{"compound": "K3Ag3SbAs", "space_group": "No. 160", "method": "vdW-DF3-opt2", "energy of mixing ΔE_mix (reference states: K3Ag3Sb2 and K3Ag3As2, both in space group R-3m) [meV atom⁻¹]": 3.712}